Computed values

With WC, we obtain for Pd1 Pt1 (No. 227) (remark: doubtful) a density of states within about 0.4 eV of the Fermi energy of 1.524 states/eV per atom. Calculations on WTi3O8 (Cm) (-2.4% biaxial strain in the (001) plane, other dimensions held) with LDA yield a density of states within about 0.4 eV of the Fermi energy of 0.204 states/eV per atom, an energy relative to the unstrained structure of 20.43 meV atom⁻¹ and an average of the two in-plane principal stresses (tension taken as positive) of -12.39 GPa. With PBEsol, we obtain for Al5 Rh2 (No. 194) (biaxial ε_∥ = +1.5%, (10-10) plane) a density of states within about 0.4 eV of the Fermi energy of 0.179 states/eV per atom, an energy relative to the unstrained structure of 5.712 meV atom⁻¹ and an average of the two in-plane principal stresses (tension taken as positive) of 4.018 GPa. With LAK, we obtain for NbTi3O8 (C2/m) (remark: doubtful) a density of states within about 0.4 eV of the Fermi energy of 0.350 states/eV per atom. With PBE, we obtain for Mo2C (Pbcn) (+1.5% uniaxial strain along [100]) a density of states within about 0.4 eV of the Fermi energy of 0.607 states/eV per atom, an energy relative to the unstrained structure of 2.445 meV atom⁻¹ and a uniaxial normal stress (compression negative) of 4.379 GPa. Calculations on WAsBr (P-6m2) with optB86b-vdW yield a density of states within about 0.4 eV of the Fermi energy of 0.530 states/eV per atom and a relative energy vs. P63mc ordering of 157.7 meV atom⁻¹. Calculations on Al4 C5 Hf1 Zr1 (No. 160) (at a pressure of 6 GPa) with LDA yield a density of states within about 0.4 eV of the Fermi energy of 0.158 states/eV per atom. With PBE, we obtain for Co6 Cu1 Rh1 Ta4 (No. 8) a density of states within about 0.4 eV of the Fermi energy of 1.275 states/eV per atom, a degree of spin polarisation around E_F of -8.14 % and a maximum spin magnetic moment on a single atom of 0.895 Bohr magnetons. Calculations on W3Ta3Co7 (R3m) with PBEsol yield a density of states within about 0.4 eV of the Fermi energy of 1.153 states/eV per atom. With LDA, we obtain for Fe1 Mn1 Ni1 Pt1 (No. 47) a density of states within about 0.4 eV of the Fermi energy of 1.122 states/eV per atom and a maximum spin magnetic moment on a single atom of 2.693 Bohr magnetons. With r²SCAN, we obtain for ordered YPd4Ga0.5Al0.5 (No. 65) a density of states within about 0.4 eV of the Fermi energy of 0.342 states/eV per atom. With PBE+D3(BJ), we obtain for Se8 W3 Zr1 (No. 187) a density of states within about 0.4 eV of the Fermi energy of 0.192 states/eV per atom.